r²SCAN predicts that YbMgGe [Pnma, No. 62] has a net magnetic moment μ of 0.00 μB per atom.
r2SCAN+U predicts that Li7Fe2O9 [P1] has a net magnetic moment μ of 0.00 μB per atom.
r²SCAN predicts that SnSe [I4_1/amd, No. 141] has a net magnetic moment μ of 0.00 μB per atom.
r²SCAN gives LiSn2N3 [Cmc21] a net magnetic moment μ of 0.00 μB per atom.
rev-vdW-DF2 predicts that As2O2S [Pmn21] has a net magnetic moment μ of 0.00 μB per atom.
r2SCAN+rVV10 predicts that Ni2TeO6 [P-31m, No. 162] (remark: the magnetic order is undecided) has a net magnetic moment μ of 0.00 μB per atom.
r²SCAN gives Cr2VSe4 [C2/m, No. 12] a net magnetic moment μ of 0.00 μB per atom.
r²SCAN gives CaZnOS [P3m1] a net magnetic moment μ of 0.00 μB per atom.
r2SCAN+U predicts that BiFeO3 [Pbam, No. 55] has a net magnetic moment μ of 0.00 μB per atom. Experiment gives BiFeO3 (perovskite) a saturation moment per atom of 0.01 μB (in a saturating field, 5 K, weak ferromagnetism of canted antiferromagnet, epitaxial film, SQUID magnetometry).
GGA-PBEsol gives KIr2Ge2 [I4/mmm, No. 139] a net magnetic moment μ of 0.00 μB per atom.
r²SCAN predicts that anti-Ruddlesden–Popper Ca4Bi2O has a net magnetic moment μ of 0.00 μB per atom.
r²SCAN predicts that Na2Zn(CO3)2 [R-3, No. 148] has a net magnetic moment μ of 0.00 μB per atom.
r2SCAN+rVV10 gives Cs2ScBr5 [Cmcm] a net magnetic moment μ of 0.00 μB per atom.
r²SCAN predicts that LiAlTe2 [P3m1] has a net magnetic moment μ of 0.00 μB per atom.
GGA-PBEsol predicts that ordered Ba0.5Sr0.5MoO3 [P4/mmm, No. 123] has a net magnetic moment μ of 0.00 μB per atom.
r²SCAN predicts that CsAgC2 [P42/mmc] has a net magnetic moment μ of 0.00 μB per atom.
vdW-DF3-opt2 predicts that AgAuF4 [I4/mcm, No. 140] has a net magnetic moment μ of 0.00 μB per atom.
r²SCAN predicts that PbWS2 [P6_3/mmc, No. 194] has a net magnetic moment μ of 0.00 μB per atom.
r²SCAN predicts that NaBa2O [Cmme, No. 67] has a net magnetic moment μ of 0.00 μB per atom.
r²SCAN gives ordered Ti3Co4Ge1.5Si1.5 [P3m1, No. 156] a net magnetic moment μ of 0.00 μB per atom.
r²SCAN predicts that Mg4SnP4 [P-43m, No. 215] has a net magnetic moment μ of 0.00 μB per atom.
r²SCAN predicts that Lu2CuO4 [I4/mmm] has a net magnetic moment μ of 0.00 μB per atom.
r²SCAN predicts that LiBeH3 [P21] has a net magnetic moment μ of 0.00 μB per atom.
r²SCAN gives Ag3F8 [C2/m, No. 12] (remark: the magnetic order is undecided) a net magnetic moment μ of 0.00 μB per atom.